compound, space group, system, method, frequency of the lowest Γ-point optical mode (negative values denote imaginary frequencies) [cm⁻¹]
PbCdSn2Sb4, I-4, +1.6% biaxial strain in the (001) plane, PET-OMat-S (machine-learned potential), 19.44